orthorhombic Cd$_{2}$ZnO$_{3}$ (Imm2); HSE06 hybrid DFT; calculated electronic band gap 1.26 eV